Computed values

amorphous InGaZnO<sub>4</sub> (a-InGaZnO<sub>4</sub>), O atom (bonded to 2 In, 1 Ga and 1 Zn; 2.53 Å from the defect) at an O vacancy (charge 0; the missing O was bonded to 3 In and 1 Zn; nearest metals Zn at 1.6 Å, In at 1.6 Å, In at 2.3 Å, In at 2.5 Å and Ga at 3.6 Å) / HSE06 on r²SCAN geometries (remark: such values missed their lab check; a learned potential made the glass) / ¹⁷O QCC (C_Q) 3.01 MHz
amorphous In-Ga-Zn oxide (In:Ga:Zn = 5:1:6), O atom (bonded to 2 In and 2 Zn; 3.08 Å from the defect) at interstitial H (charge +1; as a hydroxyl; nearest metals Zn at 2.4 Å, Zn at 2.6 Å, In at 2.7 Å, In at 2.9 Å and Zn at 3.0 Å) / LAK on r²SCAN geometries (remark: such values missed their lab check; a learned potential made the glass) / ¹⁷O QCC (C_Q) -0.22 MHz
amorphous In-Ga-Zn-O (In:Ga:Zn = 3:1:2), O atom (bonded to 3 In and 1 Zn at 2.00 to 2.24 Å), defect-free, melt-quenched sample 4 / r²SCAN with semicore states (remark: such values missed their lab check; a learned potential made the glass; the sign means little, as η is near 1) / ¹⁷O QCC (C_Q) -2.62 MHz
amorphous In-Ga-Zn-O (In:Ga:Zn = 3:2:1), O atom (bonded to 1 In and 2 Ga at 1.83 to 2.12 Å), defect-free, melt-quenched sample 1 / r²SCAN with semicore states (remark: such values missed their lab check; a learned potential made the glass) / ¹⁷O QCC (C_Q) 3.40 MHz
amorphous In-Ga-Zn-O (In:Ga:Zn = 10:1:1), O atom (bonded to 4 In; 3.55 Å from the defect) at an O vacancy holding one H (charge -1; as H on metal; the missing O was bonded to 3 In; nearest metals Ga at 1.6 Å, In at 2.1 Å, In at 2.1 Å, In at 2.2 Å and In at 3.9 Å) / LAK on r²SCAN geometries (remark: such values missed their lab check; a learned potential made the glass; it may ionize in a larger cell; metals trap two of the electrons, and in HSE06 such forms are almost never as stable as charge +1) / ¹⁷O QCC (C_Q) 2.26 MHz
amorphous In-Ga-Zn-O (In:Ga:Zn = 4:1:1), O atom (bonded to 3 In and 1 Zn; 3.13 Å from the defect) at interstitial H (charge -1; as a hydroxyl; nearest metals In at 2.3 Å, Zn at 2.4 Å, In at 2.6 Å, In at 2.7 Å and In at 3.4 Å) / HSE06 on r²SCAN geometries (remark: such values missed their lab check; a learned potential made the glass; it may ionize in a larger cell; metals trap two of the electrons, and in HSE06 such forms are almost never as stable as charge +1; includes a lasting rearrangement of the glass) / ¹⁷O QCC (C_Q) 3.59 MHz
amorphous In-Zn oxide (In:Zn = 1:1), O atom (bonded to 1 In and 3 Zn at 1.88 to 2.25 Å), defect-free, quenched sample 4 / r²SCAN with semicore states (remark: such values missed their lab check; a learned potential made the glass) / ¹⁷O QCC (C_Q) -2.01 MHz
amorphous In-Ga-Zn oxide (In:Ga:Zn = 2:1:1), O atom (bonded to 1 In, 1 Ga and 2 Zn; 2.94 Å from the defect) at an O vacancy holding one H (charge +1; as H on metal; the missing O was bonded to 3 In and 1 Zn; nearest metals Zn at 1.9 Å, In at 2.1 Å, In at 2.5 Å, In at 2.6 Å and Zn at 3.5 Å) / DFT-r2SCAN (remark: such values missed their lab check; a learned potential made the glass) / ¹⁷O QCC (C_Q) 2.73 MHz / EFG asymmetry parameter η 0.65
amorphous In-Ga-Zn-O (In:Ga:Zn = 1:3:6), O atom (bonded to 1 In and 3 Zn; 3.62 Å from the defect) at an O vacancy (charge 0; the missing O was bonded to 1 Ga and 3 Zn; nearest metals Zn at 1.5 Å, Zn at 1.6 Å, Zn at 1.9 Å, Ga at 2.6 Å and Zn at 3.1 Å) / DFT-r2SCAN (remark: such values missed their lab check; a learned potential made the glass; includes a lasting rearrangement of the glass) / ¹⁷O QCC (C_Q) -1.96 MHz / EFG asymmetry parameter η 0.48
amorphous In-Ga-Zn oxide (In:Ga:Zn = 1:1:2), O atom (bonded to 1 Ga and 3 Zn; 3.95 Å from the defect) at interstitial H (charge -1; as a hydroxyl; nearest metals Ga at 2.3 Å, Zn at 2.4 Å, Zn at 2.5 Å, Zn at 2.5 Å and In at 3.1 Å) / LAK on r²SCAN geometries (remark: such values missed their lab check; a learned potential made the glass; it may ionize in a larger cell; metals trap two of the electrons, and in HSE06 such forms are almost never as stable as charge +1) / ¹⁷O QCC (C_Q) 1.29 MHz
indium zinc oxide (amorphous, 1 In per 3 Zn), O atom (bonded to 2 In and 2 Zn; 2.88 Å from the defect) at an O vacancy holding one H (charge +1; as H on metal; the missing O was bonded to 2 In and 1 Zn; nearest metals Zn at 1.8 Å, In at 2.1 Å, Zn at 2.7 Å, In at 2.7 Å and Zn at 2.9 Å) / LAK on r²SCAN geometries (remark: such values missed their lab check; a learned potential made the glass; includes a lasting rearrangement of the glass) / ¹⁷O QCC (C_Q) -2.35 MHz
gallium zinc oxide (amorphous, 1 Ga per 2 Zn), O atom (bonded to 1 Ga and 3 Zn at 1.85 to 2.26 Å), defect-free, melt-quenched sample 2 / r²SCAN with semicore states (remark: such values missed their lab check; a learned potential made the glass) / ¹⁷O QCC (C_Q) 2.24 MHz
amorphous Ga<sub>2</sub>O<sub>3</sub> (a-Ga<sub>2</sub>O<sub>3</sub>), O atom (bonded to 3 Ga; 2.96 Å from the defect) at an O vacancy (charge +2; the missing O was bonded to 3 Ga; nearest metals Ga at 2.0 Å, Ga at 2.1 Å, Ga at 2.7 Å, Ga at 3.0 Å and Ga at 3.0 Å) / LAK on r²SCAN geometries (remark: such values missed their lab check; a learned potential made the glass) / ¹⁷O QCC (C_Q) 6.25 MHz
amorphous In-Ga-Zn oxide (In:Ga:Zn = 1:1:4), O atom (bonded to 4 Zn; 2.82 Å from the defect) at interstitial H (charge -1; as H on metal; nearest metals Zn at 1.6 Å, Zn at 1.9 Å, Zn at 2.6 Å, Zn at 2.8 Å and Zn at 2.9 Å) / DFT-r2SCAN (remark: such values missed their lab check; a learned potential made the glass; usually not the lowest form at this charge; includes a lasting rearrangement of the glass) / ¹⁷O QCC (C_Q) -1.80 MHz / EFG asymmetry parameter η 0.88
amorphous In-Ga-Zn-O (In:Ga:Zn = 2:1:2), O atom (bonded to 4 In; to 3 In without the defect; 2.78 Å from the defect) at an O vacancy holding one H (charge -1; as H on metal; the missing O was bonded to 3 In and 1 Ga; nearest metals Ga at 1.6 Å, In at 2.2 Å, In at 2.4 Å, In at 2.5 Å and Ga at 3.4 Å) / HSE06 on r²SCAN geometries (remark: such values missed their lab check; a learned potential made the glass; it may ionize in a larger cell; metals trap two of the electrons, and in HSE06 such forms are almost never as stable as charge +1; includes a lasting rearrangement of the glass; the sign means little, as η is near 1) / ¹⁷O QCC (C_Q) 3.10 MHz